AlN(10-10) with each surface Al terminated by one F and each surface N by one H, etch step *Al + *NH + HF(g) + HF(g) → *Al-F + *NH-H + HF(g) (HF splitting its H-F bond over Al and NH, with a second HF as the proton's relay), 0.93 nm² slab model / r2SCAN+rVV10 (remark: the product has a lower form) / highest occupied orbital energy ε_HOMO of the slab relative to E_vac (post-step, any volatile product removed): -8.41 eV / bottom of the slab's unoccupied states relative to vacuum at the end of the step, with any evolved gas removed: -3.18 eV / Δμ per cell along the outward normal (final minus initial surface, any gaseous product removed): 0.07 e Å
β-Si3N4(0001) with respective NH2 and NH surface densities of 6.0 and 6.0 nm⁻², reaction Al-N-H* + Ti(NMe2)4 → Al-N-Ti(NMe2)3* + HNMe2 (next cycle's ligand exchange; following N-H* + AlMe3 → N-AlMe2* + CH4 and then N-AlMe2* + NH3 → N-AlMe(NH2)* + CH4 and then N-AlMe(NH2)* + NH3 → N-Al(NH2)2* + CH4; the grafted Al is bonded to one N and two NH2 of the surface), lateral cell size 1.50 nm² / r2SCAN+rVV10 / highest occupied orbital energy E_HOMO of the reacted slab (vacuum level at zero, any gaseous product desorbed): -4.35 eV / position of the reacted slab's lowest empty electronic state relative to E_vac after release of any product gas: -1.19 eV / Δμz per cell (z outward, surface after the step minus surface before, any gaseous product removed): -0.37 e Å
α-cristobalite SiO2(101) with 4.9 single silanols per nm², etch step (*NH)Si(CH3)3 + H2O(g) → *NH2 + Si(CH3)3(OH)(g) (H2O breaking the last Si-N back bond), 1.63 nm² cell / r2SCAN+rVV10 / position of the slab's highest filled level prior to reaction, with the vacuum level set to zero: -6.77 eV / lowest unoccupied level of the slab relative to the vacuum level before reaction: -1.38 eV / transition-state shift in the cell's outward dipole moment, referenced to the surface before the step: 0.08 e Å